Simulation summary

Crystal, Space group, Functional, Result
Rh2CuAl3, P-3m1, PBEsol, V/N 13 Å³/atom
SiC3O8, "C2, no. 5", PBEsol, bulk elastic modulus 90 GPa
Al4PAs2Sb, "P-42m, no. 111", PBEsol, "elastic modulus C13 52.49 GPa; elastic modulus C33 104.1 GPa; elastic modulus C44 48.33 GPa; Poisson's ratio (Hill) 0.272; estimated Vickers hardness (empirical correlation) 5.652 GPa; speed of sound (longitudinal, polycrystalline) 5.761 km/s"
Sc2Ga3N5, "Imm2, no. 44", PBEsol, V/N 12 Å³/atom
ScInSe2, "R-3m, no. 166", HSE06, V/N 26 Å³/atom
La2Ru2GeSi, "P4mm, no. 99", r2SCAN, lowest optical phonon frequency at Γ (imaginary shown as negative) 94.27 cm⁻¹
Sc2HfC2, Immm, rev-vdW-DF2, V/N 15 Å³/atom
InGa5Sb6, R3, HSE06, theoretical E_g (direct) 0.506 eV